First-principles data

[r²SCAN+rVV10] LaGdH2I4 [P-6m2]: density-of-states mass of conduction electrons = 31 m_e, electron effective density of states (Nc) at room temperature = 4.4e+21 cm⁻³, separation between the lowest conduction band and the next one of the same spin = 0.00 eV, effective mass (holes) = 2.4 m_e, hole DOS mass m_dh = 5.3 m_e, effective density of states in the valence band at room temperature = 3.1e+20 cm⁻³
[r2SCAN] HfIn2BaF8 [P2/m, No. 10]: density-of-states mass of conduction electrons = 0.82 m_e, electron effective density of states (Nc) at room temperature = 1.8e+19 cm⁻³, energy of the next conduction band above the lowest one = 1.02 eV, effective mass (holes) = 1.6 m_e, hole DOS mass m_dh = 2.1 m_e, effective density of states in the valence band at room temperature = 7.4e+19 cm⁻³
[r²SCAN+rVV10] BeCu2GeTe4 [I-4, No. 82]: density-of-states mass of conduction electrons = 0.34 m_e, electron effective density of states (Nc) at room temperature = 5.1e+18 cm⁻³, energy of the next conduction band above the lowest one = 2.15 eV, effective mass (holes) = 0.40 m_e, hole DOS mass m_dh = 0.85 m_e, effective density of states in the valence band at room temperature = 2e+19 cm⁻³
[r²SCAN+U] ludwigite (Mg2FeO5B): density-of-states mass of conduction electrons = 6.2 m_e, electron effective density of states (Nc) at room temperature = 3.9e+20 cm⁻³, separation between the lowest conduction band and the next one of the same spin = 0.00 eV, effective mass (holes) = 2.0 m_e, hole DOS mass m_dh = 4.9 m_e, effective density of states in the valence band at room temperature = 2.7e+20 cm⁻³